| Compound | Symmetry | Case | Method | Remark | Result | experimental value |
|---|---|---|---|---|---|---|
| high-temperature hexagonal barium aluminate | - | ε = +2.4% along [0001], all other strain components zero | HSE06 | doubtful | directionally averaged hole effective mass (harmonic mean) 2.013 m₀ | - |
| CuRu9Fe2 | P4/mmm, tetragonal | under biaxial strain of -1.5% in the (001) plane | LDA | - | density of electronic states g(E) within roughly 0.4 eV on either side of the Fermi level 1.141 states/eV per atom; largest on-site spin moment 0.000 μB | - |
| C10H15N3O8 | P1, triclinic | - | rVV10 | doubtful | directionally averaged hole effective mass (harmonic mean) 5.217 m₀ | - |
| Pd4BaO8 | R-3m, rhombohedral | - | HSE06 | - | volume 16 A^3/atom | - |
| FePSe4 | C2/m | - | BEEF-vdW | - | density of electronic states g(E) within roughly 0.2 eV on either side of the Fermi level 0.325 states/eV per atom; spin polarisation in the vicinity of the Fermi level -66.50 %; largest on-site spin moment 1.052 μB | - |
| Hf2S2SeTe | Cm, monoclinic | - | r²SCAN+D3(BJ) | - | minimum first-shell distance around Te 2.876 Å; longest center-to-vertex distance in the Te coordination polyhedron 2.879 Å | - |
| CuPtPTe2 | Cmc2_1, orthorhombic | under biaxial strain of +2% in the (100) plane | PET-OMat-S (machine-learned potential) | - | volume 22 A^3/atom | - |
| silver dicyanamide (AgC2N3) | Cmcm, orthorhombic | uniaxially strained by +2% along [001] | HSE06 | doubtful | directionally averaged hole effective mass (harmonic mean) 1.402 m₀ | - |
| RuSr2S4 | I4/mmm, tetragonal | under 4 GPa | PBEsol | - | volume 21 A^3/atom | - |
| Ni3Pt5 | R-3m, rhombohedral | - | EAM (force field) | - | isotropic shear modulus μ (Hill approximation) 64.41 GPa; Hill-averaged Young's modulus 177.0 GPa; elastic stiffness c11 338.3 GPa; elastic stiffness c12 193.8 GPa; elastic stiffness c13 174.3 GPa; elastic stiffness c33 342.7 GPa | - |
| Cu4Mg4EuCa | P-1, triclinic | - | PET-OMat-S (machine-learned potential) | - | isotropic shear modulus μ (Hill approximation) 18.19 GPa; Hill-averaged Young's modulus 47.71 GPa; Poisson's ratio (Voigt–Reuss–Hill average) 0.311; longitudinal sound speed in the polycrystalline material 3.999 km/s; transverse wave speed cT in a polycrystalline solid 2.094 km/s; θD from the mean sound velocity 249.8 K | - |
| cobalt monoboride (CoB) | I4_1/amd, tetragonal | - | PBEsol | - | calculated Eg 0.0 eV | CoB (Pnma): band gap 0 eV (a metal, no gap) |
| Au2Pt9Mn | P4/mmm, tetragonal | - | PBEsol | - | volume 15 A^3/atom | - |
| V3MoS6Se2 | C2/m, monoclinic | - | r2SCAN | - | volume 18 A^3/atom | - |
| Ni3Pt4Cr | I4/mmm, tetragonal | ε = -3.6% along [001], all other strain components zero | TM | - | magnetic moment 0.5 μ_B/atom | - |
| PbSn2S3 | P-3m1 | - | HSEsol | - | volume 24 A^3/atom | - |